Simulation summary

Ti6CSb2 (Fm-3m), (101) surface, 9.6 Å film / PBEsol / work function Φ 4.05 eV
monoclinic C₂SiTa (Cm) / PBEsol / N(E) within ~0.4 eV of E_F 0.322 states/eV per atom